HSE gives Pd interstitial migration in rutile tin(IV) oxide in P42/mnm, tetragonal (path: the lowest for long-range travel along one line, charge +2) (remark: not checked against measurements) a ΔP_min, lowest principal value of the transition-state elastic dipole tensor less the orientational average of the ground-state one (P > 0 for expansion) of -2.3 eV, an intermediate principal value of the saddle-point elastic dipole tensor relative to the orientation-averaged ground state (positive = expansive) of 0.7 eV and a ΔP_max, largest principal elastic dipole of the transition state after subtracting the orientation-averaged ground-state dipole (positive for dilatation of the crystal) of 0.7 eV.